Within r²SCAN, ordered Mg0.5Zn0.5Se0.25Te0.75 in Cm (on the lattice of Mg2Zn2STe3) is found to have a static dielectric constant κ of 8.5.

Within MS1, ZrRuCoP2 in I-4m2 is found to have a formation energy from the elements of -0.82 eV per atom.

GaCl3 in P-1 was studied in r2SCAN+D3(BJ) (remark: without LO-TO splitting), where its top zone-centre optical mode equals 451 cm-1.

Within PBEsol, La6BiS12 in R-3 (remark: doubtful) is found to have an electronic density of states near the Fermi level (within about 0.4 eV) of 0.265 states/eV per atom.